First-principles data

crystal; system; theory; remark; adsorption energy, defined as E(adsorbate/surface) − E(surface) − E(free adsorbate) [eV]
HfCl₄ on amorphous SiO₂ with 4.1 Si-CH₃ groups/nm²; coverage 0.69 per nm², intact; HSE06-D3//r2SCAN+rVV10; "not checked against measurements; one small patch, and a learned potential made the glass; at best metastable, as a reacted form is lower in r2SCAN+rVV10"; -1.05